Simulation summary

Formula  Symmetry  measured  Theory  Shear modulus [GPa]  Young's modulus of elasticity [GPa]
cubic barium magnesium uranium oxide Ba2MgUO6  Fm-3m  -  r2SCAN  62  158
orthorhombic CN4Nb4W  Amm2  -  r2SCAN  239  583
Cu$_{16}$Hg$_8$Si$_7$PoTe$_{32}$  P$\bar{4}$2m  -  r2SCAN  21  56
MgFeO$_2$  I4$_1$/amd  -  r2SCAN  86  222
Th$_3$Mn  Cmcm  -  r2SCAN  20  53
PtHf$_8$As$_4$Te$_8$  R$\bar{3}$m  -  r2SCAN  32  83
YNiGa  Pnma  -  r2SCAN  30  83
VCoRuGa  F$\bar{4}$3m  -  r2SCAN  83  222
KZnAs  P63/mmc  -  r2SCAN  26  64
Cs$_3$SbO$_4$  Pnma  -  r2SCAN  11  30
modified-fluorite ruthenium dioxide  -  -  r2SCAN  159  399
Na2HgCd2Te4  C2/c  -  r2SCAN  11  29
MgSiO$_3$ (magnesium metasilicate)  P$\bar{1}$  MgSiO3 (perovskite, Pnma): shear modulus = 184.2 GPa (298 K, Voigt-Reuss-Hill average); MgSiO3 (phase not stated): Young's modulus = 90 GPa (ceramic)  r2SCAN  60  153
Sc$_2$CI$_2$  P$\bar{3}$m1  -  r²SCAN+rVV10  27  66
LiZr$_2$Zn$_3$  R$\bar{3}$m  -  r2SCAN  50  128
NdNiIn  P$\bar{6}$2m  -  r2SCAN  29  78
Sr$_3$B$_8$O$_{13}$F$_4$  Cm  -  r2SCAN  79  192
TaRu2  I4/mmm  -  r2SCAN  86  232
Ba24IrO(BO2)(BO3)7P7  Cm  -  r2SCAN  26  65
Cs$_4$MgIn$_2$As$_4$  Pccm  -  r2SCAN  7  19
CsDyZnSe3  Cmcm  -  r2SCAN  17  42
Mg$_2$SnO$_4$ (magnesium orthostannate)  P4$_1$22  -  r²SCAN+rVV10  75  193
Sc$_3$RhS$_6$  Fdd2  -  r²SCAN+rVV10  38  95
Rh$_2$In$_3$Sb  Pn$\bar{3}$m  -  r2SCAN  38  101